Calculated properties

r²SCAN run on corundum-type V2O3, H substituting for O, with 16.7% hydrogen finished: near-E_F spin polarization = 97.16 %, cell spin magnetic moment = 9 μ_B, highest spin magnetic moment among all atomic sites = 1.875 μ_B
r²SCAN run on Al2 Ce1 Ge2(11-20) surface (P-3m1), thickness t = 8.5 Å (remark: doubtful) finished: near-E_F spin polarization = 36.56 %
GGA-PBEsol run on S8 V5 (C2/m), Ag substituting for vanadium (site 3 of 3), substitution level 1/10 (remark: doubtful) finished: near-E_F spin polarization = 13.87 %, cell spin magnetic moment = 0.709 μ_B, highest spin magnetic moment among all atomic sites = 0.977 μ_B
r2SCAN+rVV10 run on Cr2 Mn3 V1 (P4/mmm), Co substituting for Cr, substitution level 1/8 (remark: doubtful) finished: near-E_F spin polarization = 41.10 %, cell spin magnetic moment = 29.05 μ_B, highest spin magnetic moment among all atomic sites = 3.659 μ_B